a (11-20)-oriented Y3AsS2 surface (P-3m1) (9.8 Å thick film) was studied in TASK, where its electron work function equals 2.14 eV. Within r²SCAN+D4+SOC, a (11-20)-oriented ZnSrLiF6 surface (P312) (7.7 Å thick film) is found to have an electron work function of 8.89 eV. a (101)-oriented W4V5Ta surface (P4/mmm) (9.0 Å thick film) was studied in DFT (PBEsol), where its electron work function equals 4.03 eV. The (101) surface of Ti4GeSi (P4/mcc) (9.6 Å film) was studied in r²SCAN+SOC, where its electron work function equals 3.63 eV. a (101)-oriented Zn4PtY5 surface (P4/mmm) (10.4 Å thick film) was studied in hybrid DFT (HSE06), where its electron work function equals 3.33 eV. Within DFT (r2SCAN), the (11-20) surface of BaNiCu2 (R3m) (10.4 Å film) is found to have an electron work function of 2.66 eV. A thin (10-10)-oriented layer of FeB2 (roughly 10 angstroms thick) was studied in DFT (PBEsol), where its electron work function equals 4.67 eV. Within r²SCAN+rVV10, a (110)-oriented NiRuY2 surface (Fm-3m) (7.1 Å thick film) is found to have an electron work function of 3.72 eV. Within hybrid DFT (HSE06), a (110)-oriented Al2Pt3La surface (Cmcm) (12.7 Å thick film) is found to have an electron work function of 3.65 eV. Within DFT (r2SCAN), a (100)-oriented Cu2CeSi2 surface (I4/mmm) (4.0 Å thick film) is found to have an electron work function of 3.83 eV. a (100)-oriented Pd2Pt8Rh surface (C2/m) (20.3 Å thick film) was studied in hybrid DFT (HSE06), where its electron work function equals 5.05 eV. A 2D form of WNbS2Te2 was studied in hybrid DFT (HSE06) (remark: doubtful), where its electron work function equals 5.12 eV. A thin (111)-oriented layer of MoO2 (thickness ~8 Å, S replacing the outermost O atoms) was studied in DFT (PBEsol), where its electron work function equals 5.52 eV. a (100)-oriented CuMoTi surface (P4/nmm) (6.2 Å thick film) was studied in DFT (r2SCAN), where its electron work function equals 3.73 eV. A thin (100)-oriented layer of WTa4C5 (~14 Å thick ({211} of the parent cubic lattice), outermost Ta replaced by Nb) was studied in DFT (r2SCAN), where its electron work function equals 3.98 eV. A thin (11-20)-oriented layer of ZnPd2Ba6 (thickness t ≈ 8 Å (ordered-cell indices)) was studied in DFT (PBEsol), where its electron work function equals 2.25 eV.